DFT results

r²SCAN+rVV10 with HSE06 band edges run on Fm-3m LiBr(100) on I41/a SrMoO4(001) finished: ΔE_v (LiBr relative to SrMoO₄) = 1.60 eV, ΔE_c (LiBr relative to SrMoO₄) = 2.55 eV
r²SCAN+rVV10 with HSE06 band edges run on hexagonal YCu₅(10-10) deposited on cubic Ge(111), fit 2 (remark: this method failed a lab check: a barrier's change between two metals on one substrate) finished: φ_Bn = 0.437 eV, φ_Bp = 0.234 eV
r²SCAN+rVV10 run on tetragonal Ta₃B₂(100)/rhombohedral InGaZnO₄(11-20) stack finished: minimum distance across the interface d_min = 1.96 angstrom, interface dipole Δ = 0.127 eV
r²SCAN+rVV10 with HSE06 band edges run on Pm-3m FeCo(110) on P31c Si3N4(10-10) (remark: this method failed a lab check: a barrier's change between two metals on one substrate) finished: φ_Bn = 4.24 eV, φ_Bp = 1.90 eV
r2SCAN run on Au₃Ca on an Al₂O₃ substrate (remark: a learned potential made the glass) finished: separated-electrode WF = 2.78 eV, unrelaxed W_sep = 1.64 J/m^2
r²SCAN+rVV10 run on orthorhombic CaSO₄(010)/monoclinic ScTaO₄(010) stack finished: work per unit area to separate the interface into two free surfaces = 0.836 J/m^2, minimum distance across the interface d_min = 2.30 angstrom, interface dipole Δ = -0.145 eV
r²SCAN+rVV10 run on tetragonal In(001)/cubic BeS(100) stack, fit 2 finished: minimum distance across the interface d_min = 2.52 angstrom, interface dipole Δ = -0.803 eV
r2SCAN run on Ni₈Ga₄N in P4/mmm, no. 123 finished: V/N = 11.1 Å3/atom
HSE06 with spin–orbit coupling run on interface of GaAs₀.₅Sb₀.₅ with In₀.₀₆₂₅Al₀.₉₃₇₅As grown on In₀.₀₄₅Ga₀.₉₅₅As(001) finished: ΔE_c (In₀.₀₆₂₅Al₀.₉₃₇₅As relative to GaAs₀.₅Sb₀.₅) = -0.0727 eV, ΔE_v (GaAs₀.₅Sb₀.₅ relative to In₀.₀₆₂₅Al₀.₉₃₇₅As) = 1.16 eV, computed energy gap of GaAs₀.₅Sb₀.₅ = 0.863 eV, computed energy gap of In₀.₀₆₂₅Al₀.₉₃₇₅As = 1.95 eV
r2SCAN run on ThMnGeO in P4/nmm finished: net spin moment = 0.00 μ_B/atom
r²SCAN+rVV10 run on orthorhombic NiB(111)/hexagonal AlN(10-10) stack finished: minimum distance across the interface d_min = 1.41 angstrom, interface dipole Δ = 1.29 eV
r²SCAN+rVV10 run on GaSe(0001) [P-6m2]/hexagonal ZnS(0001)A [4H polytype] stack finished: work per unit area to separate the interface into two free surfaces = 0.187 J/m^2, minimum distance across the interface d_min = 3.38 angstrom, interface dipole Δ = -0.00563 eV